When Al2GaScO6 (Cm) is calculated with PBEsol, the density is 4.121 g/cm³, the mean distance to the nearest neighbour is 1.819 Å, the lattice constant a is 12.36 Å, the lattice constant b is 3.060 Å, the lattice constant c is 5.785 Å and the β of the conventional cell is 102.9 °.
We ran LDA on Mn2Sc (P6_3/mmc) and found that its density is 6.635 g/cm³, its mean distance to the nearest neighbour is 2.498 Å, its lattice constant a is 4.775 Å, its lattice constant c is 7.851 Å and its mean distance from the Sc site to its 16 nearest neighbours is 2.834 Å. In the lab, it shows a = 5.033, c = 8.278 Å (MgZn2 type (C14)).
When SnAu2PSb (Amm2) is calculated with PBEsol, the density is 8.878 g/cm³, the mean distance to the nearest neighbour is 2.456 Å, the lattice constant a is 11.83 Å, the lattice constant b is 3.499 Å, the lattice constant c is 12.02 Å and the mean distance from the Sn site to its first shell of neighbours is 2.945 Å.
When ordered Li0.5Na0.5Br (P4/mmm) is calculated with PBE, the density is 3.292 g/cm³, the mean distance to the nearest neighbour is 3.136 Å, the lattice constant a is 3.627 Å, the lattice constant c is 21.82 Å and the mean distance from the Na site to its first shell of neighbours is 3.362 Å.
We ran PBEsol on Ti3CN (R-3) and found that its density is 4.984 g/cm³, its mean distance to the nearest neighbour is 2.077 Å, its lattice constant a is 5.199 Å, its lattice constant c is 14.48 Å and its mean distance from the Ti site to its 4 nearest neighbours is 2.102 Å.
When Bi2SeTe2 (R-3m) is calculated with PBE+D3(BJ), the density is 7.875 g/cm³, the mean distance to the nearest neighbour is 3.058 Å, the lattice constant a is 4.298 Å, the lattice constant c is 29.73 Å and the mean distance from the Bi site to its 6 nearest neighbours is 3.068 Å. Measurements on it find a density of 7.5 g/cm³ (kawazulite) and a = 4.28, c = 29.86 Å (tetradymite type, hexagonal axes).
We ran PBEsol on Sc5In2N7 (C2/m) and found that its density is 5.650 g/cm³, its mean distance to the nearest neighbour is 2.222 Å, its lattice constant a is 10.58 Å, its lattice constant b is 3.213 Å, its lattice constant c is 9.605 Å and its β of the conventional cell is 95.97 °.
We ran LDA on ZrHfIn4Si2O14 (Cm) and found that its density is 5.802 g/cm³, its mean distance to the nearest neighbour is 1.822 Å, its lattice constant a is 11.15 Å, its lattice constant b is 8.652 Å, its lattice constant c is 6.574 Å and its β of the conventional cell is 114.4 °.
We ran LDA on ordered In0.5Ga0.5Sb (Pmn2_1) and found that its density is 5.840 g/cm³, its mean distance to the nearest neighbour is 2.658 Å, its lattice constant a is 4.396 Å, its lattice constant b is 7.649 Å, its lattice constant c is 7.239 Å and its mean distance from the Sb site to its 4 nearest neighbours is 2.706 Å.
When ordered Hf0.375Ti0.625N (P4mm) is calculated with PBE, the density is 8.751 g/cm³, the mean distance to the nearest neighbour is 2.117 Å, the lattice constant a is 4.384 Å and the lattice constant c is 8.756 Å.
We ran PBE on Zn4Ni5Si (P4/mmm) and found that its density is 8.085 g/cm³, its mean distance to the nearest neighbour is 2.477 Å, its lattice constant a is 2.728 Å, its lattice constant c is 16.09 Å and its mean distance from the Si site to its 8 nearest neighbours is 2.364 Å.
We ran PBE on BaSrOSe (P4/mmm) and found that its density is 4.798 g/cm³, its mean distance to the nearest neighbour is 2.958 Å, its lattice constant a is 4.184 Å, its lattice constant c is 6.325 Å and its mean distance from the Se site to its 6 nearest neighbours is 3.027 Å.
We ran PBEsol on SnTi2BaO6 (P4/mmm) and found that its density is 6.061 g/cm³, its mean distance to the nearest neighbour is 2.134 Å, its lattice constant a is 5.577 Å, its lattice constant c is 3.944 Å and its mean distance from the Ba site to its 12 nearest neighbours is 2.798 Å.
When TiTe2 (P63/mmc) is calculated with rev-vdW-DF2, the density is 6.115 g/cm³, the mean distance to the nearest neighbour is 2.791 Å, the lattice constant a is 3.734 Å, the lattice constant c is 13.63 Å and the mean distance from the Ti site to its 6 nearest neighbours is 2.791 Å. In experiments on TiTe2 (CdI2 type, P-3m1), the density is 6.26 g/cm³ (X-ray diffraction).
We ran PBE on Ca3PF3 (Pm-3m) and found that its density is 2.320 g/cm³, its mean distance to the nearest neighbour is 2.651 Å, its lattice constant a is 5.302 Å and its mean distance from the F site to its 4 nearest neighbours is 2.651 Å.
We ran PBEsol on Sc4GaN5 (C2/m) and found that its density is 4.877 g/cm³, its mean distance to the nearest neighbour is 2.197 Å, its lattice constant a is 10.35 Å, its lattice constant b is 3.135 Å, its lattice constant c is 7.655 Å and its β of the conventional cell is 118.8 °.